Computed values

Crystal, Space group, Functional, Result
Mn3NiAl4, "P4/mmm, tetragonal", r2SCAN, plasma frequency 4.04 eV; root-mean-square Fermi velocity 4.59 ×10⁵ m/s; product of electrical resistivity ρ and carrier mean free path λ 15.2 ×10⁻¹⁶ Ω m²; smallest principal plasma frequency 3.60 eV; max. plasma freq. 4.80 eV; best-axis ρλ 12.9 ×10⁻¹⁶ Ω m²
V2MoRu, "P4/mmm, tetragonal", r2SCAN, V 3d orbital occupancy per atom 3.8; mean energy of the filled vanadium 3d states measured from the Fermi level -2.39 eV; Mo 4d orbital occupancy per atom 5.4; mean energy of the filled molybdenum 4d states measured from the Fermi level -2.62 eV; Ru 4d orbital occupancy per atom 7.3; mean energy of the filled ruthenium 4d states measured from the Fermi level -3.36 eV
V5Ge3, "I4/mcm, tetragonal", r2SCAN, DOS(E_F) 0.34 per eV per atom
Ag2MgInS4, "I-4, tetragonal", r2SCAN, elastic shear modulus 10.4 GPa; Young's modulus E 29.4 GPa; Poisson's ratio σ 0.42; mass density 4.23 g/cm^3; bulk modulus 59.0 GPa; A^U 3.0